Sb4STe5 in C2/m, sheet, 2 layers
functional: r²SCAN+D3(BJ)
calculated lowest direct band-gap energy E_dir: 0.572 eV

MgPb₆S₇ in C2/m, monoclinic
functional: optB86b-vdW
calculated lowest direct band-gap energy E_dir: 0.877 eV

Cs₃H₂F(001) in Immm, orthorhombic, 6.5 Å slab
functional: HISS+SOC
calculated lowest direct band-gap energy E_dir: 3.433 eV

CsGeSbBr₆(112̄0) in P312, trigonal, 7.2 Å slab
functional: PBEsol
calculated lowest direct band-gap energy E_dir: 2.712 eV

Ca₂ZrO₄(010) in Pbam, orthorhombic, 14.7 Å slab
functional: r2SCAN
calculated lowest direct band-gap energy E_dir: 3.953 eV

MgGaAs(100) in C2, monoclinic, 14.8 Å slab
functional: HSE12s
calculated lowest direct band-gap energy E_dir: 0.575 eV

Cs₂GeCl₄Br₂(100) in I4/mmm, tetragonal, 11.1 Å slab
functional: HSE06
calculated lowest direct band-gap energy E_dir: 3.136 eV

ZrSSe in Pnma, orthorhombic
functional: TASK
calculated lowest direct band-gap energy E_dir: 1.562 eV

CsAgCl₂(001) in Cmcm, orthorhombic, 11.1 Å slab
functional: HSE06
calculated lowest direct band-gap energy E_dir: 4.129 eV

Ti₂N₂O(010) in Cmc2₁, orthorhombic, 9.0 Å slab
functional: N12-SX
calculated lowest direct band-gap energy E_dir: 3.322 eV

La2Zr2O5Te2 in I4/mmm, (101) surface, 12.2 Å film
functional: HISS
calculated lowest direct band-gap energy E_dir: 1.682 eV

CsRbBr₂F₂(110) in I4mm, tetragonal, 11.8 Å slab
functional: HSE06
calculated lowest direct band-gap energy E_dir: 3.990 eV

Rb2TeCl2Br4 in I4/m, (101) surface, 12.2 Å film
functional: HSE06
calculated lowest direct band-gap energy E_dir: 3.164 eV

KNaPdSe₂(110) in Cmc2₁, orthorhombic, 14.3 Å slab
functional: HSE06
calculated lowest direct band-gap energy E_dir: 0.159 eV

Pb₃Sn₂S₃Se₂(110) in I4mm, tetragonal, 5.9 Å slab
functional: PBEsol
calculated lowest direct band-gap energy E_dir: 1.053 eV

BaTa₂O₆(010) in C2/m, monoclinic, 7.8 Å slab
functional: HISS+SOC
calculated lowest direct band-gap energy E_dir: 6.044 eV
experimental value: bulk BaTa2O6 (tetragonal, P4/mbm): band gap = 3.8 eV